First-principles data

polar orthorhombic ZrO2 (space group 29) with cation-site La at 6.25% and compensating O vacancies on 1.56% of the O sublattice, (001)-oriented film at 0% biaxial strain, single Zr30La2O63 special quasirandom structure / r2SCAN+rVV10 (remark: not checked against measurements) / mean static dielectric constant at fixed strain 26.2 / static dielectric constant normal to the film at fixed strain 28.9 / ε∞ (mean) 5.01 / clamped static relative permittivity along a (long axis) 22.4 / constant-strain static dielectric constant, b-axis component 27.2 / clamped static relative permittivity along the polar axis c 28.9
tetragonal (P42/nmc) phase of Hf0.5Zr0.5O2 doped with Gd on 6.25% of cation sites, with 1.56% of the O sites vacant for charge compensation, εxx = εyy = 0% referred to the polar phase's (001) plane, this phase's own lowest-energy orientation, one SQS realization, Hf15Zr15Gd2O63 / DFT (LDA) (remark: the same calculation in r2SCAN+rVV10 missed its lab check) / mean static dielectric constant at fixed strain 40.7 / static permittivity normal to the film at fixed strain, with its fourfold axis in the film's plane 47.3 / lowest principal static dielectric constant at constant strain 21.5 / ε2^S (static, ε1^S ≤ ε2^S ≤ ε3^S, principal values) 45.6 / largest eigenvalue of the static dielectric tensor at fixed strain 55.1
polar orthorhombic ZrO2 (space group Pca2₁), (001)-oriented film, -2% biaxial strain / DFT (PBEsol) (remark: not checked against measurements) / mean static dielectric constant at fixed strain 24.6 / static dielectric constant normal to the film at fixed strain 26.4 / ε∞ (mean) 5.53 / clamped static relative permittivity along a (long axis) 21.2 / constant-strain static dielectric constant, b-axis component 26.1 / clamped static relative permittivity along the polar axis c 26.4
t-phase Hf0.5Zr0.5O2 (space group P42/nmc) with 18.8 cation% Ge, 0 GPa, Hf13Zr13Ge6O64 quasirandom supercell, single configuration / DFT (PBEsol) (remark: the same calculation in r2SCAN+rVV10 missed its lab check; the tetragonal cell is distorted, and is tetragonal only on average) / mean static dielectric constant at fixed strain 29.5 / lowest principal static dielectric constant at constant strain 18.0 / ε2^S (static, ε1^S ≤ ε2^S ≤ ε3^S, principal values) 29.2 / largest eigenvalue of the static dielectric tensor at fixed strain 41.4
t-phase ZrO2 (space group P42/nmc) with 12.5 cation% Ti, εxx = εyy = 0% referred to the polar phase's (111) plane, this phase's own lowest-energy orientation, one SQS realization, Zr28Ti4O64 / DFT (PBEsol) (remark: the same calculation in r2SCAN+rVV10 missed its lab check; the tetragonal cell is distorted, and is tetragonal only on average) / mean static dielectric constant at fixed strain 53.6 / strain-clamped static relative permittivity normal to the film, c axis at about 55° to the normal 54.3 / lowest principal static dielectric constant at constant strain 20.9 / ε2^S (static, ε1^S ≤ ε2^S ≤ ε3^S, principal values) 64.0 / largest eigenvalue of the static dielectric tensor at fixed strain 75.8
Ba-alloyed SrTiO3 perovskite with 1 Ba on the Sr sublattice per 4 formula units, (001) film clamped to the lattice of SrVO3, space group Cmm2, pseudocubic axes a ≤ b, single domain at 0 K and fixed strain / r2SCAN+rVV10 with PBEsol's Born charges and ε∞ (remark: this method missed its lab check; for one orientation of the dopants; the cell is polar, so this may be a frozen ferroelectric's response; omits the quantum motion that keeps real SrTiO3 non-polar) / isotropic average of the static dielectric tensor 63.7 / total (electronic + ionic) out-of-plane dielectric constant 38.0 / static k-value in the a direction 70.5 / b-axis static dielectric constant 82.6 / static relative permittivity along the c axis 38.0
charge-compensated Gd/Ce co-doped polar orthorhombic Hf0.5Zr0.5O2 (Pca2_1) with Gd on 6.25% and Ce on 3.12% of cation sites and vacancies on 1.56% of O sites, 0 GPa, Zr15Hf14Gd2CeO63 quasirandom supercell, single configuration / hybrid DFT (HSE06) / mean static dielectric constant at fixed strain 23.8 / clamped static relative permittivity along a (long axis) 20.4 / constant-strain static dielectric constant, b-axis component 25.0 / clamped static relative permittivity along the polar axis c 25.9
tetragonal (P42/nmc) Hf0.5Zr0.5O2 with Ga on 6.25% of the cation sites and Ta on 6.25% of the cation sites, stress-free, one quasi-random Hf14Zr14Ga2Ta2O64 cell / DFT (LDA) (remark: the same calculation in r2SCAN+rVV10 missed its lab check; the cell is held, and may deform if free; functionals disagree widely) / mean static dielectric constant at fixed strain 54.0 / lowest principal static dielectric constant at constant strain 19.3 / ε2^S (static, ε1^S ≤ ε2^S ≤ ε3^S, principal values) 65.9 / largest eigenvalue of the static dielectric tensor at fixed strain 76.7
polar orthorhombic HfO2 (space group 29) with cation-site Nd at 6.25% and compensating O vacancies on 1.56% of the O sublattice, (001)-oriented film at -2% biaxial strain, single Hf30Nd2O63 special quasirandom structure / DFT (r2SCAN) (remark: not checked against measurements) / mean static dielectric constant at fixed strain 20.9 / static dielectric constant normal to the film at fixed strain 22.9 / ε∞ (mean) 4.70 / clamped static relative permittivity along a (long axis) 18.4 / constant-strain static dielectric constant, b-axis component 21.5 / clamped static relative permittivity along the polar axis c 22.9
Y/Al co-doped SrTiO3 perovskite (1 Y replacing Sr and 1 Al replacing Ti per 8 f.u.), single-domain crystal at 0 K modeled by one zero-stress SQS, strain held fixed, space group P1, pseudocubic lattice constants a ≤ b ≤ c / DFT (LDA) (remark: the same calculation in r2SCAN+rVV10 missed its lab check; the cell is polar, so this may be a frozen ferroelectric's response; omits the quantum motion that keeps real SrTiO3 non-polar) / isotropic average of the static dielectric tensor 112 / static k-value in the a direction 146 / b-axis static dielectric constant 100 / static relative permittivity along the c axis 91.1
tetragonal (P42/nmc) HfO2 with N on 3.12% of the anion sites and F on 3.12% of the anion sites, unstrained Hf32O60N2F2 supercell / r2SCAN+rVV10 (remark: this method missed its lab check; the tetragonal cell is distorted, and is tetragonal only on average) / mean static dielectric constant at fixed strain 28.2 / lowest principal static dielectric constant at constant strain 19.1 / ε2^S (static, ε1^S ≤ ε2^S ≤ ε3^S, principal values) 31.2 / largest eigenvalue of the static dielectric tensor at fixed strain 34.2
Pca2₁ ZrO2 with Y on 6.25% and Nb on 6.25% of the cation sites, (001)-oriented film at 0% biaxial strain, single Zr28Y2Nb2O64 special quasirandom structure / DFT (LDA) (remark: not checked against measurements) / mean static dielectric constant at fixed strain 25.4 / static dielectric constant normal to the film at fixed strain 26.5 / ε∞ (mean) 5.55 / clamped static relative permittivity along a (long axis) 21.9 / constant-strain static dielectric constant, b-axis component 27.8 / clamped static relative permittivity along the polar axis c 26.5
antimony-doped HfO2, monoclinic P21/c polymorph, 18.8% cation-site substitution, 4.69% of O sites vacant as compensation, 0 GPa, Hf26Sb6O61 quasirandom supercell, single configuration / r2SCAN+rVV10 / mean static dielectric constant at fixed strain 20.6 / lowest principal static dielectric constant at constant strain 17.5 / ε2^S (static, ε1^S ≤ ε2^S ≤ ε3^S, principal values) 20.6 / largest eigenvalue of the static dielectric tensor at fixed strain 23.7
Pca2₁ ZrO2 with Al on 3.12% and Ta on 3.12% of the cation sites, 0 GPa, Zr30AlTaO64 quasirandom supercell, single configuration / r2SCAN+rVV10 / mean static dielectric constant at fixed strain 25.5 / clamped static relative permittivity along a (long axis) 21.2 / constant-strain static dielectric constant, b-axis component 27.4 / clamped static relative permittivity along the polar axis c 28.0
erbium- and tantalum-doped TiO2 anatase (1 Er and 1 Ta in place of titanium in 8 formula units), space group P1, lowest-energy configuration sampled, fully relaxed at zero pressure, a ≤ b in the parent anatase frame, single domain, strain held fixed, 0 K / DFT (LDA) (remark: the same calculation in r2SCAN+rVV10 missed its lab check; a very soft mode makes the permittivity uncertain along one axis; the cell is polar, so this may be a frozen ferroelectric's response) / isotropic average of the static dielectric tensor 70.5 / static k-value in the a direction 51.0 / b-axis static dielectric constant 138 / static relative permittivity along the c axis 21.9
Ruddlesden-Popper form of Sr2TiO4, (001) film at -3% biaxial strain, space group Cmce, the ideal Ruddlesden-Popper cell's axes a ≤ b, single domain at 0 K and fixed strain / DFT (LDA) (remark: the same calculation in r2SCAN+rVV10 missed its lab check) / isotropic average of the static dielectric tensor 34.9 / total (electronic + ionic) out-of-plane dielectric constant 22.2 / static k-value in the a direction 41.2 / b-axis static dielectric constant 41.2 / static relative permittivity along the c axis 22.2
Pca2₁ ZrO2 with In on 12.5% and Nb on 12.5% of the cation sites, 0 GPa, Zr24In4Nb4O64 quasirandom supercell, single configuration / hybrid DFT (HSE06) / mean static dielectric constant at fixed strain 27.1 / clamped static relative permittivity along a (long axis) 21.4 / constant-strain static dielectric constant, b-axis component 29.7 / clamped static relative permittivity along the polar axis c 30.1
polar orthorhombic Hf0.5Zr0.5O2 (space group 29) with cation-site Ba at 6.25% and compensating O vacancies on 3.12% of the O sublattice, 0 GPa, Hf15Zr15Ba2O62 quasirandom supercell, single configuration / DFT (r2SCAN) / mean static dielectric constant at fixed strain 24.4 / clamped static relative permittivity along a (long axis) 22.1 / constant-strain static dielectric constant, b-axis component 24.5 / clamped static relative permittivity along the polar axis c 26.8
gadolinium-doped ZrO2, monoclinic P21/c polymorph, 6.25% cation-site substitution, 1.56% of O sites vacant as compensation, εxx = εyy = -2% referred to the polar phase's (001) plane, this phase's own lowest-energy orientation, one SQS realization, Zr30Gd2O63 / DFT (LDA) (remark: not checked against measurements) / mean static dielectric constant at fixed strain 18.3 / clamped static out-of-plane κ for the long axis along the film normal and the 2-fold axis in the film plane 15.8 / ε∞ (mean) 5.23 / lowest principal static dielectric constant at constant strain 15.7 / ε2^S (static, ε1^S ≤ ε2^S ≤ ε3^S, principal values) 19.0 / largest eigenvalue of the static dielectric tensor at fixed strain 20.3
CaTiO3 in its perovskite form, (001) film at +2% biaxial strain, space group Pmn21, pseudocubic axes a ≤ b, single domain at 0 K and fixed strain / r2SCAN+rVV10 with PBEsol's Born charges and ε∞ (remark: this method missed its lab check; the cell is polar, so this may be a frozen ferroelectric's response; r2SCAN+rVV10 overestimates undoped CaTiO3's permittivity) / isotropic average of the static dielectric tensor 71.7 / total (electronic + ionic) out-of-plane dielectric constant 78.9 / static k-value in the a direction 68.1 / b-axis static dielectric constant 68.1 / static relative permittivity along the c axis 78.9
tetragonal (P42/nmc) phase of ZrO2 doped with Mn on 3.12% of cation sites, with 1.56% of the O sites vacant for charge compensation, 0 GPa, Zr31MnO63 quasirandom supercell, single configuration / hybrid DFT (HSE06) (remark: the same calculation in r2SCAN+rVV10 missed its lab check) / mean static dielectric constant at fixed strain 51.7 / lowest principal static dielectric constant at constant strain 19.3 / ε2^S (static, ε1^S ≤ ε2^S ≤ ε3^S, principal values) 67.4 / largest eigenvalue of the static dielectric tensor at fixed strain 68.2
monoclinic (P21/c) Hf0.5Zr0.5O2 with La on 6.25% of the cation sites, Ge on 3.12% of the cation sites and compensating vacancies on 1.56% of the O sites, stress-free, one quasi-random Zr15Hf14La2GeO63 cell / DFT (r2SCAN) / mean static dielectric constant at fixed strain 20.3 / lowest principal static dielectric constant at constant strain 17.0 / ε2^S (static, ε1^S ≤ ε2^S ≤ ε3^S, principal values) 21.2 / largest eigenvalue of the static dielectric tensor at fixed strain 22.6
Te-substituted Pca2₁ Hf0.5Zr0.5O2, 3.12% of cation sites, 0 GPa, Zr16Hf15TeO64 quasirandom supercell, single configuration / DFT (PBEsol) / mean static dielectric constant at fixed strain 25.1 / clamped static relative permittivity along a (long axis) 22.6 / constant-strain static dielectric constant, b-axis component 27.7 / clamped static relative permittivity along the polar axis c 25.0
t-phase Hf0.5Zr0.5O2 (space group P42/nmc) with 12.5 cation% Ti, εxx = εyy = 0% referred to the polar phase's (111) plane, this phase's own lowest-energy orientation, one SQS realization, Hf14Zr14Ti4O64 / DFT (LDA) (remark: the same calculation in r2SCAN+rVV10 missed its lab check; the tetragonal cell is distorted, and is tetragonal only on average) / mean static dielectric constant at fixed strain 62.9 / strain-clamped static relative permittivity normal to the film, c axis at about 55° to the normal 83.9 / lowest principal static dielectric constant at constant strain 20.4 / ε2^S (static, ε1^S ≤ ε2^S ≤ ε3^S, principal values) 50.7 / largest eigenvalue of the static dielectric tensor at fixed strain 117.6
tetragonal ZrO2:La,Ta (P42/nmc, 6.25% La and 6.25% Ta relative to all cations), 0 GPa, Zr28La2Ta2O64 quasirandom supercell, single configuration / r2SCAN+rVV10 (remark: this method missed its lab check) / mean static dielectric constant at fixed strain 47.9 / lowest principal static dielectric constant at constant strain 21.7 / ε2^S (static, ε1^S ≤ ε2^S ≤ ε3^S, principal values) 56.8 / largest eigenvalue of the static dielectric tensor at fixed strain 65.2
rutile-type TiO2 with 2 substitutional Y on the Ti sublattice and 1 vacancy on the O sublattice per 8-formula-unit cell, lowest arrangement found, (110) film clamped to the lattice of SnO2, space group Imm2, the ideal rutile cell's axes a ≤ b, single domain at 0 K and fixed strain / DFT (LDA) (remark: the same calculation in r2SCAN+rVV10 missed its lab check; for one orientation of the dopants; undoped rutile TiO2 comes out much too soft) / isotropic average of the static dielectric tensor 46.3 / total (electronic + ionic) out-of-plane dielectric constant 14.4 / static k-value in the a direction 38.4 / b-axis static dielectric constant 38.4 / static relative permittivity along the c axis 62.2
SrTiO3 (perovskite, 8 f.u.) with W-for-Ti substitution (×1) and Sr vacancy (×1), lowest arrangement found, stress-free, space group R3, pseudocubic axes a ≤ b ≤ c, single domain at 0 K and fixed strain / DFT (PBEsol) (remark: the same calculation in r2SCAN+rVV10 missed its lab check; the cell is polar, so this may be a frozen ferroelectric's response; omits the quantum motion that keeps real SrTiO3 non-polar) / isotropic average of the static dielectric tensor 117 / static k-value in the a direction 117 / b-axis static dielectric constant 117 / static relative permittivity along the c axis 117
rutile TiO2 with 2 Ti replaced by Ga and 2 O by Cl in a supercell of 8 formula units, energetically preferred among the configurations studied, no residual stress, space group No. 8 (Cm), a ≤ b (ideal rutile host axes), monodomain at 0 K with strain held fixed / r2SCAN+rVV10 with PBEsol's Born charges and ε∞ (remark: this method missed its lab check; the cell is polar, so this may be a frozen ferroelectric's response; undoped rutile TiO2 comes out much too soft) / isotropic average of the static dielectric tensor 35.1 / static k-value in the a direction 30.7 / b-axis static dielectric constant 30.7 / static relative permittivity along the c axis 43.8
terbium-doped HfO2, monoclinic P21/c polymorph, 12.5% cation-site substitution, 3.12% of O sites vacant as compensation, 0 GPa, Hf28Tb4O62 quasirandom supercell, single configuration / r2SCAN+rVV10 / mean static dielectric constant at fixed strain 17.2 / lowest principal static dielectric constant at constant strain 14.8 / ε2^S (static, ε1^S ≤ ε2^S ≤ ε3^S, principal values) 17.7 / largest eigenvalue of the static dielectric tensor at fixed strain 19.1
monoclinic (P21/c) Hf0.5Zr0.5O2, clamped to the polar phase's (011) plane at +2% biaxial strain, in its own lowest orientation, one quasi-random Hf16Zr16O64 cell / r2SCAN+rVV10 (remark: not checked against measurements) / mean static dielectric constant at fixed strain 20.7 / static permittivity normal to the film (at fixed strain, with its long axis at about 45° to the film's normal, its twofold axis in the film's plane and the normal within its obtuse angle) 22.3 / ε∞ (mean) 4.95 / lowest principal static dielectric constant at constant strain 18.5 / ε2^S (static, ε1^S ≤ ε2^S ≤ ε3^S, principal values) 21.2 / largest eigenvalue of the static dielectric tensor at fixed strain 22.4
P21/c monoclinic phase of ZrO2 with Sc dopants on 9.38% of cation sites and V co-dopants on 9.38%, 0 GPa, Zr26Sc3V3O64 quasirandom supercell, single configuration / DFT (r2SCAN) / mean static dielectric constant at fixed strain 22.9 / lowest principal static dielectric constant at constant strain 17.4 / ε2^S (static, ε1^S ≤ ε2^S ≤ ε3^S, principal values) 24.2 / largest eigenvalue of the static dielectric tensor at fixed strain 27.2
N-doped tetragonal (P42/nmc) HfO2 with N on 6.25% of anion sites and charge-compensating O vacancies on 3.12% of O sites, unstrained Hf32O58N4 supercell / DFT (LDA) (remark: the same calculation in r2SCAN+rVV10 missed its lab check; the tetragonal cell is distorted, and is tetragonal only on average) / mean static dielectric constant at fixed strain 32.7 / lowest principal static dielectric constant at constant strain 22.4 / ε2^S (static, ε1^S ≤ ε2^S ≤ ε3^S, principal values) 34.8 / largest eigenvalue of the static dielectric tensor at fixed strain 41.1